fcc Au Σ7 (321)[1̄11] symmetrical tilt boundary containing Pb, 1 solute atom per 0.95 nm²; r2SCAN (remark: this method missed its lab check); segregation energy at the most stable site, relative to a substitutional site in bulk Au (negative = favorable segregation) -0.63 eV